Calculated properties

the Bethe-Salpeter equation (on r2SCAN's bands, from G0W0's gap) gives monoclinic sodium hexatitanate (C2/m, monoclinic) a computed optical gap (first bright exciton, based on the G₀W₀ band gap) of 4.01 eV. the Bethe-Salpeter equation (on r2SCAN's bands, from G0W0's gap) gives orthorhombic RbScF₄ (rubidium scandium fluoride) (Cmcm, orthorhombic) a computed optical gap (first bright exciton, based on the G₀W₀ band gap) of 8.60 eV.